First-principles data

Q: What does DFT (r2SCAN) give for ZrTaNi2P2 (Pmn21)?
A: The E_f is -1.0 eV/atom.

Task: estimate the r2SCAN+rVV10 result for ikunolite (Bi4S3).
Answer: E_f -0.3 eV/atom

Task: estimate the DFT (PBE) result for monoclinic NaLa2RuO6 (P21/c).
Answer: E_f -2.4 eV/atom

Q: What does PBE+U give for rhombohedral LaVO3 (R-3m)?
A: The E_f is -3.1 eV/atom.

Task: estimate the DFT (r2SCAN) result for K2Na3TlO4 (P21/m).
Answer: E_f -1.3 eV/atom

Task: estimate the DFT (r2SCAN) result for tetragonal OsPtAl2 (P4/mmm).
Answer: E_f -0.8 eV/atom

Task: estimate the r2SCAN+rVV10 result for tetragonal BaSr3CaO5 (I4mm).
Answer: E_f -3.0 eV/atom

Task: estimate the r2SCAN+rVV10 result for triclinic Ba2VSeS4 (P-1).
Answer: E_f -1.7 eV/atom

Task: estimate the r2SCAN+U result for monoclinic Ca2CoSiO6 (P21/c).
Answer: E_f -2.5 eV/atom

Q: What does DFT (PBEsol) give for Rh2Pt (P63/mcm)?
A: The E_f is 0.0 eV/atom.

Q: What does DFT (PBE) give for monoclinic Sc2Zr3Si4 (P21/c)?
A: The E_f is -0.8 eV/atom.

Q: What does r2SCAN+U give for rhombohedral VW(BO3)2 (R-3)?
A: The E_f is -2.4 eV/atom.

Task: estimate the DFT (r2SCAN) result for cubic BiMoF6 (Fm-3m).
Answer: E_f -2.5 eV/atom

Q: What does DFT (r2SCAN) give for orthorhombic Cs2CuFeCl6 (Imm2)?
A: The E_f is -1.5 eV/atom.

Task: estimate the DFT (r2SCAN) result for bcc Na.
Answer: E_f 0.0 eV/atom

Task: estimate the DFT (r2SCAN) result for tetragonal Li8Cu2O5 (I4/m).
Answer: E_f -1.7 eV/atom

Task: estimate the DFT (r2SCAN) result for tetragonal Li4GdLuIn2 (P4/mmm).
Answer: E_f -0.3 eV/atom

Q: What does DFT (r2SCAN) give for Mg2Ni5ZnB (I4/mmm)?
A: The E_f is -0.2 eV/atom.

Q: What does DFT (PBE) give for orthorhombic BaCuFeF7 (Imma)?
A: The E_f is -2.5 eV/atom.

Task: estimate the r2SCAN+rVV10 result for triclinic Mn2TiO6 (P1).
Answer: E_f -2.5 eV/atom

Q: What does r2SCAN+rVV10 give for CsInBiSb (Cmme)?
A: The E_f is -0.4 eV/atom.

Task: estimate the DFT (r2SCAN) result for cubic KAg3HfS4 (P-43m).
Answer: E_f -0.9 eV/atom

Task: estimate the r2SCAN+rVV10 result for Ta4WReTe2 (P4mm).
Answer: E_f -0.2 eV/atom

Q: What does DFT (r2SCAN) give for ScGa2 (Imma)?
A: The E_f is -0.6 eV/atom.

Task: estimate the r2SCAN+rVV10 result for orthorhombic Cs2PtPo2 (Cmc21) (without spin polarization).
Answer: E_f -0.8 eV/atom

Q: What does r2SCAN+rVV10 give for trigonal BiTaS2 (P-3m1)?
A: The E_f is -0.9 eV/atom.

Q: What does r2SCAN+rVV10 give for AlRhTe (P-3m1) (no spin)?
A: The E_f is -0.5 eV/atom.

Q: What does DFT (r2SCAN) give for monoclinic TbNbO4 (C2/m)?
A: The E_f is -3.4 eV/atom.

Q: What does r2SCAN+rVV10 give for trigonal Y2CBr2 (P3m1)?
A: The E_f is -1.5 eV/atom.

Q: What does DFT (r2SCAN) give for hexagonal Lu2PtAl3 (P63/mmc)?
A: The E_f is -0.9 eV/atom.

Q: What does DFT (r2SCAN) give for orthorhombic Li4Ca3F10 (Immm)?
A: The E_f is -3.7 eV/atom.

Task: estimate the DFT (r2SCAN) result for Cs3KSn4 (Cmcm).
Answer: E_f -0.3 eV/atom